compound	case	theory	remark	result
normal Zr-O bond near the interface of a-ZrO2 on a-Al2O3	1.3 Å into the amorphous ZrO2 from interface 1, total charge 0, reaction: Zr-O + H2 → Zr-H + H-O	HISS	one path at one site in one model; an end point may not be fully relaxed; not checked against measurements	energy of the initial state relative to the neutral site alone and H2 in the gas 1.17 eV
V_O near the interfaces of a HfO2/SiO2 bilayer on Si(110)	0.4 Å into the amorphous SiO2 from interface 3, the second interface of SiO2 with HfO2, total charge 0, reaction: Si-Si + H2 → Si-H + H-Si	RPBE	one path at one site in one model; the reactants have a lower arrangement; not checked against measurements	energy of the initial state relative to the neutral site alone and H2 in the gas 0.74 eV
regular Hf–O bond, near-interface, HfO2 on InAs(001) with In termination	3.2 Å into the amorphous HfO2 from interface 1, the upper cation-terminated (001) face of InAs against HfO2, total charge 0, reaction: among the atoms of Hf-O + H2, a step that breaks In-O, In-O, O-Hf, O-Hf, Hf-O and H-H and forms In-O, In-H, O-Hf, O-H, O-Hf, Hf-O and Hf-O	r2SCAN+rVV10	one path at one site in one model; not checked against measurements	energy of the initial state relative to the neutral site alone and H2 in the gas 0.23 eV; energy of the final state relative to the neutral site alone and H2 in the gas 0.55 eV
a regular Si-O bond near the interface of SiO2 on the polar faces of 4H-SiC (model 3)	0.2 Å into the amorphous SiO2 from interface 1, the Si face, (0001), of 4H-SiC against SiO2, total charge 0, reaction: Si-O + H2 → Si-H + H-O	RPBE	one path at one site in one model; not checked against measurements	energy of the initial state relative to the neutral site alone and H2 in the gas 0.36 eV; energy of the transition state relative to the neutral site alone and H2 in the gas 2.29 eV; energy of the final state relative to the neutral site alone and H2 in the gas 0.38 eV
regular Al–O bond, near-interface, Al2O3 on Si(001)	1.8 Å into the amorphous Al2O3 from interface 1, the upper (001) face of Si against Al2O3, total charge 0, reaction: Al-O + H2 → Al-H + H-O	HISS	one path at one site in one model; not checked against measurements	energy of the initial state relative to the neutral site alone and H2 in the gas 0.16 eV; energy of the transition state relative to the neutral site alone and H2 in the gas 1.53 eV; energy of the final state relative to the neutral site alone and H2 in the gas 0.97 eV